Crystal; Symmetry; System; Theory; Calculated band gap [eV]
Zn2ScAl3O8; No. 166; +1.6% biaxial strain in the (0001) plane, other dimensions held; HSE06; 5.26
GeSiO3; No. 38; -; HSE06@PBE; 3.90